Simulation summary

Q: What does DFT-PBEsol give for the band of the symmetric C-H stretch of CH3 bonded to Si (2 modes per cell) at the reacting site after the step O-H* + SiMe3(OEt) → O-SiMe2(OEt)* + CH4 on OH-terminated amorphous SiO2 (4.1 OH nm⁻²) (computational cell 1.5 nm² in area) (remark: such values missed their lab check in r2SCAN+rVV10; one small patch, and a learned potential made the glass; the product may have lower forms)?
A: The intensity-weighted band center in the harmonic approximation is 2953 cm^-1.

Task: estimate the r2SCAN+rVV10 result for the band of the Ru-C stretch of CH bonded to two C and Ru (mixed with the antisymmetric Hf-O stretch of O bonded to three Hf and Ru; symmetric Hf-O stretch of O bonded to two Hf and Ru; one mode per cell) at the reacting site after the step O-H* + RuCp2 → O-Ru(C5H5)* + CpH on hydroxylated m-HfO2(-111) with 2.3 terminal and 2.3 bridging OH groups per nm² (computational cell 1.3 nm² in area) (remark: such values missed their lab check in r2SCAN+rVV10; the product may have lower forms; less sure, as it couples to atoms that were held).
Answer: harmonic frequency ω 448 cm^-1 and harmonic freq. (deuterated, H → D) 444 cm^-1